First-principles data

Task: estimate the LAK on r²SCAN geometries result for a Zn atom (bonded to 4 O; 3.25 Å from the defect) at an O vacancy holding one H (charge +1; as H on metal; the missing O was bonded to 4 Zn; nearest metals Zn at 1.7 Å, Zn at 2.0 Å, Zn at 2.2 Å, Zn at 2.7 Å and Zn at 3.2 Å) in amorphous Ga-Zn oxide (Ga:Zn = 1:2) (remark: such values missed their lab check; a learned potential made the glass).
Answer: ⁶⁷Zn NMR quadrupolar coupling parameter C_Q 25.6 MHz